Calculated properties

When Y2ScGaN4 (Pmmm) is calculated with PBEsol, the atomic volume is 13 Å^3/atom.